{"formula": "baddeleyite-type hafnium oxide", "case": "Pb_Hf center, net spin 0 μB at charge 0 and 1 μB at charge -1", "xc": "HSE06 hybrid DFT", "remark": "one charge is never the lowest (negative U); such values missed their lab check", "emission width at 0 K (electron capture at charge 0) [eV]": 0.62}